First-principles data

r²SCAN+rVV10 gives HfO2 in the centrosymmetric orthorhombic Pbcn structure with yttrium and gadolinium substituting for 3.12% and 3.12% of the cations, respectively, and charge-balancing vacancies at 1.56% of the oxygen positions (0 GPa, Hf30YGdO63 quasirandom supercell, single configuration) an effective coordination number of O of 2.9 and a mean bond length at O sites of 2.084 Å.